First-principles data

NbWSe2Te2 [P-6m2, hexagonal], V_Se× defect, simulation box of 24 atoms by r²SCAN (remark: doubtful) → DOS within ~0.4 eV of E_F 0.288 states/eV per atom
magnesium iodide, Zn_Mg defect in a sheet, 1 out of 12 by GGA-PBEsol → EA 3.55 eV
rhombohedral Sb2Se3 [R-3m], sheet, 3 layers by r2SCAN+rVV10 → EA 4.91 eV; vs experimental value: Sb2Se3 (Pnma): electron affinity 4.15 eV
TiRuO4 (100) surface [P-42_1m, tetragonal], 9.3 Å thick layer by r²SCAN → average distance from each atom to its closest neighbor 1.867 Å, extent of the slab's atomic coordinates along the surface normal 9.103 Å, minimum distance between any two atoms 1.802 Å
Sb2SeTe2 [Pm, monoclinic], free-standing 2D crystal, 1 monolayer by LDA (remark: doubtful) → ionization energy 5.38 eV
SrCaCu3O5 [Imm2] by GGA-PBEsol → formation energy from the elements -1.54 eV/atom
WSSe [P-3m1, trigonal], free-standing 2D crystal, number of layers: 2 by PBE+D3(BJ) → cleavage energy 0.57 J m-2
C15 HfFe2 [Fd-3m, cubic], Mn_Fe defect, 1 out of 16 by SevenNet-l3i5 (machine-learned potential) → energy of substitution 0.22 eV
fluorite-type lutetium dihydride, V_Lu× defect, supercell size: 24 atoms, chemical potential limit: H-rich by GGA-PBEsol → energy of formation 1.50 eV
Cs2ZrBr3I3 [R3m, rhombohedral], V_Zr× defect, simulation box of 36 atoms by r²SCAN → avg. 1NN radial relaxation around the defect (+ outward, − inward) -0.071 Å, largest host-atom relaxation distance 1.747 Å
niobium disulfide [R-3m, rhombohedral], free-standing 2D crystal, number of layers: 3 by PBE+D3(BJ) → theoretical bandgap 0.00 eV; vs experimental value: bulk NbS2 (phase not stated): band gap 0 eV (a metal, no gap)
HfZrO4 [P-4m2], neutral Hf interstitial, 24-atom cell by GGA-PBEsol → largest host-atom relaxation distance 2.427 Å
Cr2ICl2Br3, free-standing 2D crystal by r²SCAN → average distance from each atom to its closest neighbor 2.460 Å, distance between the outermost atomic planes 3.129 Å, length of lattice vector a 6.231 Å, cell parameter along the b axis 11.21 Å, average bond length from Cl to its 2 closest atoms 2.367 Å, average bond length from I to its 2 closest atoms 2.706 Å
orthorhombic chromium monoboride by r²SCAN (remark: doubtful: it includes the strain energy of another functional's geometry) → formation energy from the elements -0.41 eV/atom; vs experimental value: formation enthalpy -75.4 kJ/mol, or -0.391 eV/atom (orthorhombic)
cubic indium germanate, V_In× defect, simulation box of 44 atoms by LDA → theoretical electronic gap between occupied and empty levels 0.000 eV
rock-salt yttrium bismuthide (001) surface [Fm-3m, cubic], 9.5 Å thick layer by WC (remark: doubtful: it includes the strain energy of another functional's geometry) → surface energy γ 0.60 J m-2
AlB2-type DyGa2 (11-20) surface, 4.3 Å thick layer by GGA-PBE → vacuum work function 3.83 eV
tetragonal stannous fluoride (001) surface, 10.2 Å thick layer by HSE06 → EA 2.22 eV
TiRhCoAl [P4mm] by SCAN → DOS within ~0.4 eV of E_F 0.645 states/eV per atom
NaLiTi2O4 [C2/m] by GGA-PBE → DOS within ~0.4 eV of E_F 0.480 states/eV per atom
In2GaAlAs4 [Cm], (010) surface, 10.4 Å film by HSE06@PBE → ionization energy 5.35 eV
Fe2Co4Ni (100) surface [C2/m, monoclinic], 5.0 Å thick layer by GGA-PBEsol → DOS within ~0.2 eV of E_F 1.128 states/eV per atom, spin polarisation near the Fermi level -67.65 %, maximum atom-resolved spin moment 2.578 μB
nickel by r²SCAN → magnetic moment per atom 0.72 μB/atom; vs experimental value: saturation moment per atom 0.604 μB (fcc)
AuCuSn2 (10-10) surface [P-3m1, trigonal], 14.7 Å thick layer by GGA-PBEsol → average distance from each atom to its closest neighbor 2.641 Å, extent of the slab's atomic coordinates along the surface normal 13.02 Å, minimum distance between any two atoms 2.601 Å
rock-salt germanium telluride (100) surface, 18.0 Å thick layer by RPBE (remark: doubtful: the cells may differ in a second way, such as a distortion that only some of them made, so their differences needn't come from the stated change) → EA 3.67 eV; vs experimental value: GeTe (R3m): electron affinity 4.2 eV (2e+20 carriers per cm³, from Al-Al2O3-GeTe junction, tunnelling)
Ge2InSbSe5 [P3m1, trigonal], Ge_i× defect, simulation box of 36 atoms by rev-vdW-DF2 → largest host-atom relaxation distance 0.541 Å
CuBiO3 [R-3c, rhombohedral] by WC → DOS within ~0.4 eV of E_F 0.599 states/eV per atom
aluminum nitride, V_N× defect in a sheet, simulation box of 32 atoms by optB88-vdW → net spin magnetic moment per cell 1 μB, maximum atom-resolved spin moment 0.280 μB
tantalum disulfide [R-3m, rhombohedral], free-standing 2D crystal, 1 monolayer by PBE+D3(BJ) → cleavage energy 0.56 J m-2
dhcp aluminum (0001) surface, 4.7 Å thick layer by GGA-PBEsol → vacuum work function 4.24 eV; vs experimental value: Al (Fm-3m): work function 4.1 eV (gate electrode metal)
GeSi5 [P3m1, trigonal] by AM05 (remark: doubtful: it includes the strain energy of another functional's geometry) → formation energy from the elements 0.01 eV/atom
AlB2N2P [Cm], neutral P vacancy, 36-atom cell, from the pure elements by PBE+D3(BJ) → energy of formation 3.08 eV